AgBSe2 (P-1) by LDA → hole eff. mass (directional harmonic avg.) 0.592 m0
trigonal SrCa2Te3 (P-3m1) by GAM → hole eff. mass (directional harmonic avg.) 0.346 m0
CsPbAs (R3m) by SG4 → hole eff. mass (directional harmonic avg.) 0.377 m0
Sn4Hf3ZrS12 (Pm) by r²SCAN → hole eff. mass (directional harmonic avg.) 0.670 m0, excess enthalpy over a mechanical mixture of Pnma SnZrS3 and Pnma SnHfS3 0.213 meV atom⁻¹
Cs2NiCl5 (I4mm) by r2SCAN+rVV10 → hole eff. mass (directional harmonic avg.) 2.029 m0, maximum spin magnetic moment on a single atom 0.845 μ_B
monoclinic ZrTeS4 (C2/m) by MS-B86bl → hole eff. mass (directional harmonic avg.) 0.317 m0
BaSrBiAt (R3m) by r²SCAN → hole eff. mass (directional harmonic avg.) 0.478 m0
monoclinic Ca2MnRe3O16 (Cm) by GAM → hole eff. mass (directional harmonic avg.) 5.180 m0
orthorhombic Te2SeO7 (Pmn2_1), atomically thin sheet, 1 monolayer by PBEsol+D3 → hole eff. mass (directional harmonic avg.) 1.958 m0
triclinic RbCdSbBr3Cl3 (P1) by rSCAN (remark: doubtful) → hole eff. mass (directional harmonic avg.) 3.590 m0
rhombohedral YAlCO (R-3m) by r²SCAN → hole eff. mass (directional harmonic avg.) 0.407 m0
orthorhombic HgZn4S4Se (Imm2) by mBEEF → hole eff. mass (directional harmonic avg.) 0.418 m0
monoclinic AgVF6 (C2/m) by HSEsol+SOC (remark: doubtful) → hole eff. mass (directional harmonic avg.) 1.722 m0
monoclinic BiInSb2Se6 (Cm), atomically thin sheet, number of layers: 2 by LDA (remark: doubtful) → hole eff. mass (directional harmonic avg.) 0.814 m0
hexagonal CsRbLa2O4 (P-6m2) by r²SCAN → hole eff. mass (directional harmonic avg.) 1.642 m0
rhombohedral Sb2ScAlO6 (R3m) by r2SCAN+rVV10 → hole eff. mass (directional harmonic avg.) 1.795 m0, excess enthalpy over a mechanical mixture of R3m SbAlO3 and R3m SbScO3 14.60 meV atom⁻¹